First-principles data

| formula | space group | system | functional | remark | formation enthalpy [eV] |
|---|---|---|---|---|---|
| BaZnIn | C2/m, no. 12 | Zn_i⁰, 24-atom cell, from the pure elements | PET-MAD-S 1.6 (machine-learned potential) | - | 0.90 |
| TmPd2In | Fm-3m, no. 225 | V_Pd⁰, 32-atom cell, from the pure elements | MACE-MPA-0 (machine-learned potential) | - | 1.31 |
| CsRbPdSe2 | Imm2, no. 44 | V_Rb⁰, 35-atom cell, from the pure elements | AM05 | doubtful: it includes the strain energy of another functional's geometry | 2.22 |
| V3Mo3Sn2 | R32, no. 155 | Vac_Mo⁰, 32-atom cell, from the pure elements | HSE | doubtful: it includes the strain energy of another functional's geometry | 2.95 |
| CaLaCuSSe2 | Cmcm | neutral La vacancy, 36-atom cell, from the pure elements | LDA | doubtful: it includes the strain energy of another functional's geometry | 7.57 |
| RhNi4CuAl6 | Amm2, no. 38 | H_i⁰, 24-atom cell, from the pure elements | r²SCAN+rVV10 | - | 0.80 |
| Mg5Ag6Al | C2/m | neutral Al-on-Ag antisite (next to 6 Ag, 1 Al and 7 Mg), 24-atom cell, from the pure elements | HSE | doubtful: it includes the strain energy of another functional's geometry | 0.72 |
| TiTa2VSi8 | C2, no. 5 | Vac_Si⁰ (next to 4 Si, 2 Ta and 2 V), 36-atom cell, from the pure elements | PET-OMat-S (machine-learned potential) | - | 0.41 |
| TaAu4 | C2/m | neutral Au-on-Ta antisite, 30-atom cell, Au-rich | GGA-PBEsol | - | -0.49 |
| PtNiCu6 | C2/m, no. 12 | Ni_Pt⁰, 32-atom cell, from the pure elements | GGA-PBEsol | - | 0.55 |
| HfCu2Al | P6_3/mmc, no. 194 | Cu_i⁰, 32-atom cell, from the pure elements | r²SCAN+D3(BJ)-ATM | - | 0.26 |
| InAuNiSn | P3m1, no. 156 | V_Ni⁰ (next to 2 Au and 6 Sn), 36-atom cell, from the pure elements | HSE | doubtful: it includes the strain energy of another functional's geometry | 1.10 |